- ZnTaNbO6 [P2_12_12]: DFT (r2SCAN) conduction-band effective mass 10.00 m0
- InRhI6 [C2]: r2SCAN+rVV10 shifted to the HSE06 gap index of refraction at 589 nm for light polarized 36° from the c-axis 2.82, refractive index at 589 nm in a direction 17° from the a axis 2.95, real part of the refractive index for E ∥ b at 589 nm 2.95